Crystal; Space group; System; Functional; Result
VSn; P6/mmm; under biaxial strain of +2% in the (10-10) plane, other dimensions fixed; SevenNet-l3i5 (machine-learned potential); "energy relative to the unstrained structure 12.78 meV/atom; half-trace of the in-plane stress tensor (compression negative) 4.923 GPa"
Cd4SSe2Te; I-42m; -; PET-MAD-S 1.6 (machine-learned potential); "C44 21.35 GPa; ν (Hill average) 0.360; isotropic aggregate V_P 3.505 km s⁻¹; polycrystalline shear wave velocity 1.638 km s⁻¹; Debye temperature Θ_D from the average sound velocity 177.9 K"